Simulation summary

With phonons alone in r²SCAN, at 300 K, we obtain for TiTaS2 (P-6m2, No. 187) a r2SCAN electron mean free path at 300 K of 6.4 nm.